{"compound": "clean amorphous InGaZnO4 surface", "system": "surface Ga atom (bonded to 3 O, and to N of the adsorbate; 1.1 Å below the adsorbate-free surface's top heavy atom) beside reacted SiH3(NiPr2) (split into C6H16NSi (on Ga and O) and H (on Zn)), coverage 0.86 × 10¹⁴ cm⁻²", "method": "HSE06 ΔSCF on r2SCAN+rVV10 geometries", "remark": "its lab check passed, but had no case like this; one small patch, and a learned potential made the glass; its calibration, in a metal, may not carry over; other products may be lower", "Ga 2p3/2 XPS binding energy referred to the vacuum level of the surface before adsorption and calibrated to a single measured peak [eV]": 1124.16}